Formula; Theory; Remark; Result
amorphous Fe55B25Ta20 alloy; DFT (r2SCAN); a learned potential made the glass; "ρ 10.14 g/cc; mean coordination number (MCN) 11.9; average bond distance 2.517 Å; formation energy E_f -0.0305 eV per atom"
amorphous La79Y21 oxide; r2SCAN+rVV10; a learned potential made the glass; "ρ 6.027 g/cc; Young's modulus 80.9 GPa; average cation coordination 6.24; average bond distance 2.420 Å; formation energy E_f -3.67 eV per atom"
amorphous Ni70Mg22Si8 alloy; DFT (r2SCAN); a learned potential made the glass; "ρ 6.621 g/cc; mean coordination number (MCN) 12.2; average bond distance 2.575 Å; formation energy E_f -0.0996 eV per atom"
amorphous 64In2O3-24.6SnO2-11.4Ga2O3 (mol%); r2SCAN+rVV10; a learned potential made the glass; "ρ 6.694 g/cc; Young's modulus 111 GPa; average cation coordination 5.59; average bond distance 2.122 Å; formation energy E_f -1.81 eV per atom"
amorphous Ge26As17Sb13Se44; r2SCAN+rVV10; a learned potential made the glass; "ρ 4.799 g/cc; Young's modulus 24.6 GPa; mean coordination number (MCN) 2.84; average bond distance 2.498 Å; formation energy E_f -0.0957 eV per atom"
a-Ge34Si30Te36; r2SCAN+rVV10; a learned potential made the glass; "ρ 4.695 g/cc; Young's modulus 45.6 GPa; mean coordination number (MCN) 3.29; average bond distance 2.523 Å; formation energy E_f 0.101 eV per atom"
amorphous Ge23P11Te54Se12; r2SCAN+rVV10; a learned potential made the glass; "ρ 5.021 g/cc; Young's modulus 20.8 GPa; mean coordination number (MCN) 2.58; average bond distance 2.572 Å; formation energy E_f 0.0440 eV per atom"
a-Ge38Si19Se43; a learned potential; -; "ρ 4.096 g/cc; atomic density (N) 36.88 atoms/nm³; average CN 3.138"
a-La0.88Si0.12O1.174N0.258; r2SCAN+rVV10; a learned potential made the glass; "ρ 5.940 g/cc; Young's modulus 75.3 GPa; average cation coordination 5.95; average bond distance 2.410 Å; formation energy E_f -3.18 eV per atom"
amorphous 64Al2O3-36B2O3 (mol%); r2SCAN+rVV10; a learned potential made the glass; "ρ 2.779 g/cc; Young's modulus 118 GPa; average cation coordination 4.11; average bond distance 1.699 Å; formation energy E_f -2.96 eV per atom"
amorphous Hf51Si24Y19La6 oxide; r2SCAN+rVV10; a learned potential made the glass; "ρ 6.849 g/cc; Young's modulus 117 GPa; average cation coordination 5.85; average bond distance 2.105 Å; formation energy E_f -3.58 eV per atom"
amorphous Si93Zr7 oxynitride with 20% N; r2SCAN+rVV10; a learned potential made the glass; "ρ 2.600 g/cc; Young's modulus 98.9 GPa; average cation coordination 4.08; average bond distance 1.691 Å; formation energy E_f -2.55 eV per atom"
amorphous 42.9La2O3-57.1SiO2 (mol%); r2SCAN+rVV10; a learned potential made the glass; "ρ 5.076 g/cc; Young's modulus 71.8 GPa; average cation coordination 5.96; average bond distance 2.279 Å; formation energy E_f -3.50 eV per atom"
amorphous 77Al2O3-23SiO2 (mol%); r2SCAN+rVV10; a learned potential made the glass; "ρ 3.057 g/cc; Young's modulus 143 GPa; average cation coordination 4.55; average bond distance 1.793 Å; formation energy E_f -3.17 eV per atom"
amorphous 25.8Ga2O3-42.8SnO2-31.4ZnO (mol%); r2SCAN+rVV10; a learned potential made the glass; "ρ 5.943 g/cc; Young's modulus 126 GPa; average cation coordination 5.04; average bond distance 1.986 Å; formation energy E_f -1.83 eV per atom"
amorphous Co49Ni35B16 alloy; DFT (r2SCAN); a learned potential made the glass; "ρ 8.484 g/cc; mean coordination number (MCN) 12.0; average bond distance 2.407 Å; formation energy E_f 0.0412 eV per atom"
amorphous Fe62Co28B10 alloy; DFT (r2SCAN); a learned potential made the glass; "ρ 7.837 g/cc; mean coordination number (MCN) 12.4; average bond distance 2.510 Å; formation energy E_f 0.0458 eV per atom"
amorphous 61.1HfO2-22.9Ta2O5-16Y2O3 (mol%); r2SCAN+rVV10; a learned potential made the glass; "ρ 8.334 g/cc; Young's modulus 121 GPa; average cation coordination 6.51; average bond distance 2.130 Å; formation energy E_f -3.54 eV per atom"
a-As24Sb23Si11.5Te41.5; a learned potential; -; "ρ 5.300 g/cc; atomic density (N) 31.24 atoms/nm³; average CN 2.931"
amorphous 52TiO2-25ZrO2-23HfO2 (mol%); r2SCAN+rVV10; a learned potential made the glass; "ρ 5.722 g/cc; Young's modulus 139 GPa; average cation coordination 6.17; average bond distance 2.039 Å; formation energy E_f -3.49 eV per atom"
amorphous Zr55Al27Ni18 alloy; DFT (r2SCAN); a learned potential made the glass; "ρ 5.992 g/cc; mean coordination number (MCN) 12.2; average bond distance 2.985 Å; formation energy E_f -0.310 eV per atom"
amorphous As48Te52; r2SCAN+rVV10; a learned potential made the glass; "ρ 5.341 g/cc; Young's modulus 20.1 GPa; mean coordination number (MCN) 2.54; average bond distance 2.633 Å; formation energy E_f 0.120 eV per atom"
a-Co56B27P17; DFT (r2SCAN); a learned potential made the glass; "ρ 7.172 g/cc; mean coordination number (MCN) 10.5; average bond distance 2.315 Å; formation energy E_f -0.121 eV per atom"
amorphous In72Ga28 oxide; r2SCAN+rVV10; a learned potential made the glass; "ρ 6.415 g/cc; Young's modulus 103 GPa; average cation coordination 5.26; average bond distance 2.086 Å; formation energy E_f -1.83 eV per atom"
amorphous Co78Nb15P7 alloy; DFT (r2SCAN); a learned potential made the glass; "ρ 8.660 g/cc; mean coordination number (MCN) 12.4; average bond distance 2.567 Å; formation energy E_f -0.00899 eV per atom"
amorphous Al31Ca25Si25P19 oxide; r2SCAN+rVV10; a learned potential made the glass; "ρ 2.745 g/cc; Young's modulus 78.3 GPa; average cation coordination 4.72; average bond distance 1.922 Å; formation energy E_f -3.07 eV per atom"
amorphous 72.7ZnO-21.2In2O3-6.1SnO2 (mol%); r2SCAN+rVV10; a learned potential made the glass; "ρ 6.154 g/cc; Young's modulus 97.0 GPa; average cation coordination 4.72; average bond distance 2.060 Å; formation energy E_f -1.63 eV per atom"
amorphous 46Ta2O5-54HfO2 (mol%); r2SCAN+rVV10; a learned potential made the glass; "ρ 8.126 g/cc; Young's modulus 104 GPa; average cation coordination 5.89; average bond distance 2.019 Å; formation energy E_f -3.25 eV per atom"
amorphous Ge22S65Se13; r2SCAN+rVV10; a learned potential made the glass; "ρ 2.730 g/cc; Young's modulus 11.4 GPa; mean coordination number (MCN) 2.44; average bond distance 2.218 Å; formation energy E_f -0.152 eV per atom"
amorphous 41.4Bi2O3-43.8PbO-14.8Al2O3 (mol%); r2SCAN+rVV10; a learned potential made the glass; "ρ 7.701 g/cc; Young's modulus 41.4 GPa; average cation coordination 4.57; average bond distance 2.208 Å; formation energy E_f -1.64 eV per atom"
amorphous 68In2O3-32Ga2O3 (mol%); r2SCAN+rVV10; a learned potential made the glass; "ρ 6.372 g/cc; Young's modulus 104 GPa; average cation coordination 5.21; average bond distance 2.081 Å; formation energy E_f -1.84 eV per atom"
a-Si0.64Al0.28Zr0.08O1.029N0.554; r2SCAN+rVV10; a learned potential made the glass; "ρ 3.090 g/cc; Young's modulus 146 GPa; average cation coordination 4.29; average bond distance 1.785 Å; formation energy E_f -2.33 eV per atom"